First-principles data

| Crystal | Functional | Spin moment at the Ni site [μB] |
|---|---|---|
| 6H-B phase of Ba3NiO9Sb2 | PBE0 | 1.70 |